{"formula": "Ru(0001) with one hcp-bound O atom per four top-layer Ru atoms (2×2 periodicity)", "case": "surface Ru atom (bonded to 9 Ru, and to F of the adsorbate; 1.2 Å below the adsorbate-free surface's top heavy atom) beside adsorbed atomic F, coverage 0.99 × 10¹⁴ cm⁻²", "xc": "RPBE ΔSCF on r2SCAN+rVV10 geometries", "remark": "its lab check passed, but had no case like this", "Ru 3d5/2 binding energy (referenced to the Fermi level, calibrated to one measured line) [eV]": 280.04, "ΔBE(Ru 3d5/2) vs. the substrate peak [eV]": 0.04}
{"formula": "bare RuAl (110) substrate", "case": "surface Ru atom (bonded to 6 Al and 4 Ru, and to 2 C and Co of the adsorbate; 0.3 Å above the adsorbate-free surface's top heavy atom; one of 2 alike) beside intact adsorbed CoCp2, coverage 1.00 × 10¹⁴ cm⁻²", "xc": "r2SCAN ΔSCF on r2SCAN+rVV10 geometries", "remark": "its lab check passed, but had no case like this; partly dissociated, with a bond stretched by over 18%; its calibration, in a metal, may not carry over; at best metastable, as a reacted form is lower", "Ru 3d5/2 binding energy (referenced to the Fermi level, calibrated to one measured line) [eV]": 279.11}